Simulation summary

PBE0-D3(BJ) run on gas-phase reaction AlH2(hmds) → AlH + SiMe3(NHSiMe3), hmds: bis(trimethylsilyl)amido (remark: not checked against measurements) finished: ΔH‡ (298 K), one step = 277.9 kJ/mol, entropy of activation at 298 K and 1 bar (one step) = 5 J/(mol K)